DFT results

| Crystal | Space group | Theory | Formation energy [eV atom⁻¹] |
|---|---|---|---|
| Cu2SnGeP4 | I-4, no. 82 | GGA-PBEsol | -0.04 |
| SrPb2Br5Cl | Cm, no. 8 | PET-OMAD-S (machine-learned potential) | -1.46 |
| Ag2InGaSSe3 | P1 | DFT-LDA | -0.43 |
| Sc2RhNi | P4/mmm, no. 123 | r2SCAN meta-GGA | -0.78 |